Simulation summary

When a V_O with two trapped H atoms in a-InGaZnO4 quenched at 3 K/ps (site mean) is calculated with r²SCAN + transition-state theory (remark: a learned potential made the glass; not checked against measurements; in r2SCAN it would probably ionise first at some sites), the log10 of the lowest-barrier hop's rate per second (charge 0, from two H on metals to one H on metal and a hydroxyl, at 100 °C) is -3.4, the log10 of the lowest-barrier hop's rate per second (charge 0, from two H on metals to one H on metal and a hydroxyl, at 250 °C) is 1.2 and the log10 of the lowest-barrier hop's rate per second (charge 0, from two H on metals to one H on metal and a hydroxyl, at 400 °C) is 3.9.